Calculated properties

Calculations on La3Ni4 (Cmcm, no. 63) with r2SCAN+rVV10, for its lowest face yield a surface energy of 0.98 J/m2 and a Φ of 2.75 eV. Calculations on HgBiAs (R3m, no. 160) with rev-vdW-DF2, for its lowest face yield a surface energy of 0.23 J/m2 and a Φ of 4.52 eV.